monoclinic Co2SnAs [P2_1/c], (100) surface plane by r2SCAN+rVV10 → surface energy 1.6 J/m2
tetragonal KAlSe2 [I4/mcm], (110) surface plane by DFT (r2SCAN) (remark: may be polar) → surface energy 1.0 J/m2
hexagonal Rh2HfSn [P6_3/mmc], (0001) surface plane by DFT (r2SCAN) → surface energy 1.8 J/m2
tetragonal MnNi3Al4 [P4/mmm], (104) surface plane by DFT (r2SCAN) → surface energy 1.7 J/m2
orthorhombic Mg5Ag4Ga2 [Pbam], (010) surface plane by DFT (r2SCAN) (remark: perhaps lowered by a distortion) → surface energy 0.8 J/m2
cotunnite-type SnCl2 [Pnma], (102) surface by r2SCAN+rVV10 → surface energy 0.2 J/m2
Ca3Al2Ge3O12 [Ia-3d], (100) surface by DFT (r2SCAN) (remark: may be polar) → surface energy 1.6 J/m2
tetragonal Hg3Zn3Se4S2 [P-42_1m], (001) surface plane by r2SCAN+rVV10 → surface energy 0.2 J/m2
monoclinic Cd6Si2As5I5 [C2], (001) surface plane by r2SCAN+rVV10 → surface energy 0.3 J/m2
HgZn2Si3As6 [C2], (30-2) surface by DFT (r2SCAN) → surface energy 0.7 J/m2
cubic Ca3Ir4Ge13 [Pm-3n], (210) surface plane by DFT (r2SCAN) (remark: perhaps lowered by a distortion) → surface energy 1.0 J/m2
α-gallia, (10-17) surface plane by DFT (r2SCAN) → surface energy 1.5 J/m2
orthorhombic Al6As4S3 [Cmc2_1], (310) surface plane by r2SCAN+rVV10 → surface energy 0.8 J/m2
monoclinic TiSi39C40 [Pm], (100) surface plane by DFT (r2SCAN) (remark: may be polar) → surface energy 3.0 J/m2
monoclinic ordered In0.2Al0.8N [P2_1], (001) surface plane by DFT (r2SCAN) → surface energy 2.2 J/m2
trigonal Ca3TeSeS [P3m1], (01-12) surface plane by r2SCAN+rVV10 → surface energy 0.5 J/m2
orthorhombic SrCoAl2 [Cmcm], (010) surface plane by DFT (r2SCAN) → surface energy 0.8 J/m2
tetragonal Sc3Rh2Au2 [I4/mmm], (107) surface plane by DFT (r2SCAN) → surface energy 1.4 J/m2
trigonal Sc2CI2 [P-3m1], (01-13) surface plane by r2SCAN+D4 → surface energy 0.2 J/m2
hexagonal Mg3Pt5Be [P-62m], (10-10) surface plane by DFT (r2SCAN) → surface energy 1.5 J/m2
rhombohedral LiLu2CuSe4 [R3m], (0001) surface plane by r2SCAN+rVV10 → surface energy 0.5 J/m2
rhombohedral CrZr15O6N18 [R3], (0001) surface plane, non-spin-polarized by DFT (r2SCAN) (remark: may be polar) → surface energy 1.2 J/m2
cubic Mo3Sb [Pm-3n], (310) surface plane by DFT (r2SCAN) → surface energy 1.9 J/m2
monoclinic Ra2P2S6 [P2_1/c], (101) surface plane by DFT (r2SCAN) → surface energy 0.3 J/m2